formula  symmetry  case  observed  functional  result
intermetallic AuAgAl  R3m  +3.6% shear strain between [0001] and [11-20]  -  DFT (PBEsol)  calculated Eg 0.00 eV
barium zinc arsenide (Ba2ZnAs2)  Ibam  -  -  HSE06@PBE  calculated Eg 1.19 eV
ZnCo2Ge  Fm-3m  -  -  DFT (PBE)  enthalpy of formation -0.12 eV per atom
titanium tantalum oxide (TiTaO4)  Pnc2  -  -  DFT (PBEsol)  enthalpy of formation -2.91 eV per atom
tungsten niobium antimonide (WNbSb2)  P-6m2  -  -  rSCAN  enthalpy of formation 0.24 eV per atom
zirconium(IV) telluride  Cmce  -  -  PBE+D3(BJ)  density of states N(E) averaged over approximately EF ± 0.4 eV 0.352 states/eV per atom
HfGe2SiO8  P3  +1.2% biaxial strain in the (0001) plane  -  DFT (PBE)  electron effective mass 0.72 m_0
gallium mononitride  P63/mmc  at 3 GPa  GaN (P63mc) at ambient pressure: band gap 3.4 eV (bulk)  LDA (VWN)  calculated lowest direct bandgap 1.601 eV
intermetallic Co3Ag  P-6m2  on the lattice of Co3Pd  -  DFT (PBEsol)  density of states N(E) averaged over approximately EF ± 0.2 eV 0.898 states/eV per atom; ⟨vF⟩ 3.000 10⁵ m/s; spin polarization P close to the Fermi level -62.45 %; largest atomic spin magnetic moment 1.565 Bohr magnetons; direction-averaged Drude plasma frequency 5.575 eV; intraband plasma frequency ωp (E ∥ ab) 5.870 eV
mercury zinc selenide (Hg3Zn5Se8)  Pm  +2% biaxial strain in the (001) plane  -  hybrid DFT (HSE06)  calculated Eg 0.88 eV
molybdenum cobalt silicide (MoCoSi)  P-62m  -1.5% uniaxial strain along [11-20]  -  DFT (r2SCAN)  density of states N(E) averaged over approximately EF ± 0.2 eV 0.955 states/eV per atom
intermetallic Fe7W  Im-3m  -  -  LDA (VWN)  magnetic moment per atom 1.69 μB per atom